Calculated properties

## bare Cu(111) versus methylated amorphous SiO2 (a model of SiOCH), with 2.8 Si-CH3 and 1.4 OH per nm², initial uptake of bis(cyclopentadienyl)ruthenium after the inhibitor 3-hexyne (100 Pa; a full layer wherever it stays), precursor at 10 Pa
transition-state theory on r2SCAN+rVV10 (no better than guessing on published processes) results
remark: this method missed its lab check on sticking probabilities; first steps on ideal surfaces, not a film's selectivity; one patch of a glass that a learned potential made; the slab may have a lower form; this approach missed its lab check on selectivity; uptake on Cu(111) is rough; uptake on SiOCH may be too low
log10 of the uptake rate on Cu(111) over that on SiOCH (250 °C): 3.4
log10 of the uptake rate on Cu(111) over that on SiOCH (350 °C): 2.2